Task: estimate the DFT-r2SCAN result for an O atom (bonded to 2 In and 1 Ga; 3.57 Å from the defect) at interstitial H (charge -1; as H on metal; nearest metals Ga at 1.7 Å, In at 2.1 Å, In at 2.1 Å, In at 2.9 Å and Ga at 3.2 Å) in amorphous InGaZnO_x (In/Ga/Zn molar ratio 3/2/1) (remark: such values missed their lab check; a learned potential made the glass; usually not the lowest form at this charge).
Answer: ¹⁷O C_Q 5.23 MHz and η (EFG) 0.42

Q: What does HSE06 on r²SCAN geometries give for an O atom (bonded to 3 Ga; 3.74 Å from the defect) at interstitial H (charge -1; as a hydroxyl; nearest metals Ga at 2.3 Å, Ga at 2.4 Å, Ga at 2.4 Å, Zn at 2.7 Å and Ga at 3.1 Å) in amorphous ternary oxide containing gallium and zinc in a mole ratio of 5 to 1 (remark: such values missed their lab check; a learned potential made the glass; metals trap two of the electrons; includes a lasting rearrangement of the glass)?
A: The ¹⁷O C_Q is 6.47 MHz.

Task: estimate the LAK on r²SCAN geometries result for an O atom (bonded to 2 In, 1 Ga and 1 Zn; to 1 In, 1 Ga and 1 Zn without the defect; 3.33 Å from the defect) at interstitial H (charge -1; as a hydroxyl; nearest metals Ga at 2.4 Å, Zn at 2.4 Å, In at 2.5 Å, In at 2.8 Å and Ga at 3.3 Å) in a-InGaZnO4 (cooling rate 3 K/ps) (remark: such values missed their lab check; a learned potential made the glass; it may ionize in a larger cell; metals trap two of the electrons, and in HSE06 such forms are almost never as stable as charge +1; includes a lasting rearrangement of the glass).
Answer: ¹⁷O C_Q -2.35 MHz

Q: What does DFT-r2SCAN give for an O atom (bonded to 1 In, 2 Ga and 1 Zn at 1.88 to 2.34 Å) in amorphous InGaZnO_x (In/Ga/Zn molar ratio 1/2/1) (quenched sample no. 8, free of defects) (remark: such values missed their lab check; a learned potential made the glass)?
A: The ¹⁷O C_Q is 3.52 MHz and the η (EFG) is 0.83.

Task: estimate the LAK on r²SCAN geometries result for an O atom (bonded to 3 Ga; 3.89 Å from the defect) at an O vacancy (charge +2; the missing O was bonded to 4 Ga; nearest metals Ga at 2.1 Å, Ga at 2.2 Å, Ga at 2.3 Å, Ga at 2.5 Å and Ga at 3.4 Å) in amorphous Ga2O3 (remark: such values missed their lab check; a learned potential made the glass).
Answer: ¹⁷O C_Q 4.18 MHz

Task: estimate the DFT-r2SCAN result for an O atom (bonded to 2 In and 1 Ga; 3.71 Å from the defect) at an O vacancy (charge 0; the missing O was bonded to 2 In and 1 Ga; nearest metals In at 1.6 Å, Ga at 1.7 Å, In at 2.2 Å, In at 3.1 Å and Zn at 3.5 Å) in amorphous InGaZnO_x (In/Ga/Zn molar ratio 3/1/1) (remark: such values missed their lab check; a learned potential made the glass).
Answer: ¹⁷O C_Q 5.04 MHz and η (EFG) 0.62

Q: What does DFT-r2SCAN give for an O atom (bonded to 3 In and 1 Zn at 2.06 to 2.30 Å) in amorphous ternary oxide containing indium and zinc in a mole ratio of 5 to 1 (quenched sample no. 7, free of defects) (remark: such values missed their lab check; a learned potential made the glass)?
A: The ¹⁷O C_Q is -1.62 MHz and the η (EFG) is 0.89.

Task: estimate the HSE06 on r²SCAN geometries result for an O atom (bonded to 4 In at 2.19 to 2.36 Å) in amorphous ternary oxide containing indium and gallium in a mole ratio of 3 to 1 (quenched sample no. 6, free of defects) (remark: such values missed their lab check; a learned potential made the glass).
Answer: ¹⁷O C_Q -2.92 MHz

Task: estimate the LAK on r²SCAN geometries result for an O atom (bonded to 3 In and 1 Ga; 2.83 Å from the defect) at an O vacancy holding one H (charge +1; as H on metal; the missing O was bonded to 2 In and 1 Ga; nearest metals Ga at 1.9 Å, In at 2.1 Å, In at 2.4 Å, Ga at 3.0 Å and In at 3.1 Å) in amorphous ternary oxide containing indium and gallium in a mole ratio of 2 to 1 (remark: such values missed their lab check; a learned potential made the glass).
Answer: ¹⁷O C_Q 3.59 MHz

Q: What does LAK on r²SCAN geometries give for an O atom (bonded to 1 In, 1 Ga and 1 Zn; 3.05 Å from the defect) at an O vacancy holding one H (charge -1; as H on metal; the missing O was bonded to 1 In, 2 Ga and 1 Zn; nearest metals In at 1.6 Å, Ga at 2.0 Å, Ga at 2.1 Å, Zn at 2.7 Å and Ga at 3.5 Å) in amorphous In-Ga-Zn oxide (In:Ga:Zn = 2:3:1) (remark: such values missed their lab check; a learned potential made the glass; it may ionize in a larger cell; metals trap two of the electrons, and in HSE06 such forms are almost never as stable as charge +1)?
A: The ¹⁷O C_Q is 4.26 MHz.

Q: What does DFT-r2SCAN give for an O atom (bonded to 2 Ga and 1 Zn; 2.75 Å from the defect) (the higher in coupling of 2 such) at an O vacancy (charge 0; the missing O was bonded to 3 Ga; nearest metals Ga at 1.4 Å, Ga at 1.6 Å, Ga at 2.0 Å, Zn at 3.4 Å and Ga at 3.5 Å) in amorphous ternary oxide containing gallium and zinc in a mole ratio of 2 to 1 (remark: such values missed their lab check; a learned potential made the glass)?
A: The ¹⁷O C_Q is 5.55 MHz and the η (EFG) is 0.47.

Q: What does LAK on r²SCAN geometries give for an O atom (bonded to 3 Ga; 3.91 Å from the defect) at an O vacancy holding one H (charge +1; as H on metal; the missing O was bonded to 2 In and 2 Ga; nearest metals Ga at 2.1 Å, In at 2.2 Å, Ga at 2.4 Å, In at 2.9 Å and In at 3.4 Å) in amorphous ternary oxide containing indium and gallium in a mole ratio of 1 to 1 (remark: such values missed their lab check; a learned potential made the glass; the structure isn't a minimum in HSE06)?
A: The ¹⁷O C_Q is 4.54 MHz.

Q: What does DFT-r2SCAN give for an O atom (bonded to 4 In; 3.38 Å from the defect) at an O vacancy (charge +2; the missing O was bonded to 4 In; nearest metals In at 2.1 Å, In at 2.3 Å, In at 2.6 Å, In at 2.7 Å and In at 3.3 Å) in amorphous In2O3 (remark: such values missed their lab check; a learned potential made the glass; the sign means little, as η is near 1)?
A: The ¹⁷O C_Q is -1.12 MHz and the η (EFG) is 0.98.

Task: estimate the DFT-r2SCAN result for an O atom (bonded to 3 In; 3.06 Å from the defect) at an O vacancy holding one H (charge -1; as H on metal; the missing O was bonded to 3 In; nearest metals In at 1.7 Å, In at 1.9 Å, In at 2.2 Å, In at 3.3 Å and In at 3.7 Å) in amorphous ternary oxide containing indium and zinc in a mole ratio of 2 to 1 (remark: such values missed their lab check; a learned potential made the glass; it may ionize in a larger cell; metals trap two of the electrons, and in HSE06 such forms are almost never as stable as charge +1).
Answer: ¹⁷O C_Q -4.01 MHz and η (EFG) 0.40

Q: What does LAK on r²SCAN geometries give for an O atom (bonded to 2 Ga and 1 Zn; 2.56 Å from the defect) at an O vacancy with one H 3.9 Å away (charge -1; as H on metal; the missing O was bonded to 1 Ga and 3 Zn; the metals nearest to the vacant site are Ga at 1.6 Å, Zn at 1.6 Å, Ga at 2.0 Å, Ga at 3.2 Å and Ga at 3.3 Å) in amorphous InGaZnO_x (In/Ga/Zn molar ratio 1/3/2) (remark: such values missed their lab check; a learned potential made the glass; it may ionize in a larger cell; metals trap two of the electrons, and in HSE06 such forms are almost never as stable as charge +1)?
A: The ¹⁷O C_Q is 3.92 MHz.

Task: estimate the DFT-r2SCAN result for an O atom (bonded to 2 In and 1 Zn; to 2 In and 2 Zn without the defect; 1.78 Å from the defect) at an O vacancy (charge +2; the missing O was bonded to 1 In and 2 Zn; nearest metals Zn at 2.0 Å, In at 2.1 Å, Zn at 2.4 Å, Zn at 3.4 Å and Zn at 3.4 Å) in amorphous In-Zn oxide (In:Zn = 1:1) (remark: such values missed their lab check; a learned potential made the glass; includes a lasting rearrangement of the glass).
Answer: ¹⁷O C_Q 4.12 MHz and η (EFG) 0.24

Q: What does LAK on r²SCAN geometries give for an O atom (bonded to 1 Ga and 3 Zn; 3.30 Å from the defect) at interstitial H (charge -1; as a hydroxyl; nearest metals Zn at 2.4 Å, Ga at 2.5 Å, Ga at 2.6 Å, Zn at 2.6 Å and Ga at 2.9 Å) in amorphous Ga-Zn oxide (Ga:Zn = 1:1) (remark: such values missed their lab check; a learned potential made the glass; metals trap two of the electrons)?
A: The ¹⁷O C_Q is -1.50 MHz.

Task: estimate the HSE06 on r²SCAN geometries result for an O atom (bonded to 1 In and 3 Zn at 1.96 to 2.10 Å) in amorphous InGaZnO_x (In/Ga/Zn molar ratio 2/1/2) (quenched sample no. 6, free of defects) (remark: such values missed their lab check; a learned potential made the glass).
Answer: ¹⁷O C_Q 2.74 MHz

Task: estimate the LAK on r²SCAN geometries result for an O atom (bonded to 3 Ga; 2.81 Å from the defect) at interstitial H (charge -1; as H on metal; nearest metals Ga at 1.5 Å, In at 2.2 Å, Ga at 2.7 Å, Ga at 3.1 Å and Ga at 3.2 Å) in amorphous ternary oxide containing indium and gallium in a mole ratio of 1 to 5 (remark: such values missed their lab check; a learned potential made the glass; usually not the lowest form at this charge).
Answer: ¹⁷O C_Q 3.57 MHz

Task: estimate the DFT-r2SCAN result for an O atom (bonded to 3 In and 1 Zn; to 4 In without the defect; 2.90 Å from the defect) at an O vacancy holding one H (charge -1; as H on metal; the missing O was bonded to 4 In; nearest metals In at 2.0 Å, In at 2.4 Å, Zn at 2.6 Å, In at 2.8 Å and In at 2.8 Å) in amorphous In-Ga-Zn oxide (In:Ga:Zn = 10:1:1) (remark: such values missed their lab check; a learned potential made the glass; it may ionize in a larger cell; metals trap two of the electrons, and in HSE06 such forms are almost never as stable as charge +1; includes a lasting rearrangement of the glass).
Answer: ¹⁷O C_Q 2.63 MHz and η (EFG) 0.78

Task: estimate the LAK on r²SCAN geometries result for an O atom (bonded to 1 In and 2 Ga; 3.32 Å from the defect) at interstitial H (charge +1; as a hydroxyl; nearest metals Zn at 2.4 Å, Ga at 2.5 Å, Ga at 2.5 Å, In at 2.7 Å and In at 2.8 Å) in amorphous InGaZnO_x (In/Ga/Zn molar ratio 1/4/1) (remark: such values missed their lab check; a learned potential made the glass).
Answer: ¹⁷O C_Q 4.84 MHz

Task: estimate the HSE06 on r²SCAN geometries result for an O atom (bonded to 2 In and 1 Ga; 3.97 Å from the defect) at an O vacancy (charge +2; the missing O was bonded to 4 In; nearest metals In at 2.2 Å, In at 2.5 Å, In at 2.5 Å, In at 2.6 Å and In at 3.1 Å) in amorphous InGaZnO_x (In/Ga/Zn molar ratio 4/1/1) (remark: such values missed their lab check; a learned potential made the glass).
Answer: ¹⁷O C_Q 5.74 MHz

Q: What does HSE06 on r²SCAN geometries give for an O atom (bonded to 2 In and 1 Ga; 2.45 Å from the defect) at an O vacancy holding one H (charge -1; as H on metal; the missing O was bonded to 2 In and 1 Ga; nearest metals In at 1.8 Å, In at 1.8 Å, Ga at 2.1 Å, In at 3.1 Å and Ga at 3.2 Å) in amorphous InGaZnO_x (In/Ga/Zn molar ratio 4/2/3) (remark: such values missed their lab check; a learned potential made the glass; it may ionize in a larger cell; metals trap two of the electrons, and in HSE06 such forms are almost never as stable as charge +1)?
A: The ¹⁷O C_Q is 3.51 MHz.

Task: estimate the HSE06 on r²SCAN geometries result for an O atom (bonded to 2 In and 2 Zn; 2.86 Å from the defect) at an O vacancy holding one H (charge +1; as H on metal; the missing O was bonded to 2 In and 2 Zn; nearest metals Zn at 1.9 Å, In at 2.0 Å, Zn at 2.3 Å, In at 2.4 Å and Zn at 3.3 Å) in amorphous In-Zn oxide (In:Zn = 1:2) (remark: such values missed their lab check; a learned potential made the glass; the sign means little, as η is near 1).
Answer: ¹⁷O C_Q 2.25 MHz